DFT results

crystal; space group; theory; remark; mixing enthalpy with respect to I41md Ga2S2Te and I41md In2S2Te [meV per atom]
ordered In1.5Ga0.5S2Te; Cm; DFT (LDA); doubtful: it includes the strain energy of another functional's geometry; -0.439